Zr₃SnH (zirconium tin hydride) [No. 221] by DFT (LDA) => average DOS within approximately ±0.2 eV of the Fermi level 1.101 states/eV per atom
AlP (aluminum phosphide) [No. 136] by DFT (r2SCAN) => mass density 2.238 g/cm3, nearest-neighbor distance averaged over all atoms 2.355 Å, unit-cell edge length a 6.642 Å, c-axis lattice parameter 3.899 Å, shortest Al–X distance (X any atom) 2.355 Å; vs experiment: AlP (sphalerite, F-43m): density = 2.36 g/cm³ (X-ray density)